Simulation summary

Within r2SCAN, Zr3Ga2N2 (R-3m) is found to have a formation energy of -1.17 eV/atom.
Within r2SCAN+U, WSi2O6 (C2/c) is found to have a theoretical least direct gap of 2.24 eV.
Mg24HgZn7O32 (Pm-3m) was studied in r2SCAN, where its formation energy equals -2.55 eV/atom.
Within r2SCAN, Li2Ti4O9 (P-3c1) is found to have a net magnetic moment of 0.00 μB/atom.
Mo2Zn3Ga (P4_132) was studied in r2SCAN, where its formation energy equals -0.04 eV/atom.
The (211) facet of NbFe2 (Fd-3m) was studied in r2SCAN, where its surface energy equals 2.74 J/m2.
TiTaN2 (P-6m2) was studied in r2SCAN, where its largest atomic moment equals 0.50 μB, its magnetisation equals 0.27 T, its size of the spin polarisation at Fermi level equals 75 % and its lead of parallel spins over the best other order equals 7.3 meV per magnetic atom.
Within r2SCAN, Ga2Ti5N3 (R-3m) is found to have a net magnetic moment of 0.00 μB/atom.
Within the study of a defect (r2SCAN, against HSE06's band edges), the point defect H_i in scandium carbodiimide (R-3c) is found to have a defect's formation energy in mid-gap, under the growth that favours it of 1.22 eV.
The point defect H_i in tantalum monoarsenide (P-6m2) was studied in r2SCAN, where its binding energy of one added H atom equals 0.26 eV, its volume that one added H atom takes up equals 1.9 Å³ and its change of the cell's net moment with one H atom added equals 0.00 μB.
Within r2SCAN, CsC6 (P63/mmc) is found to have a volume of 13.6 Å³/atom.
Gd9BiO15 (P-1) was studied in HSE06, where its theoretical band gap equals 4.62 eV.